When the first transition state in the aqueous cleavage of the Si-O bond of Si(OSiH3)2(OCH3)-OSiH3 (a cluster model of SiO2) by HF with H3O⁺ (3 further explicit waters, etchant at 1 mol/L, its parts already together, associative path; at this point: Si-F forms and 3 H transfers) is calculated with B3LYP-D4/C-PCM, the interatomic distance r(Si-O) for the bond to the departing group is 1.602 Å, the unsigned wavenumber of the imaginary mode is 242 1/cm, the interatomic distance r(Si-F) for the developing bond is 2.313 Å and the forming bond–leaving group bond angle is 83 degrees.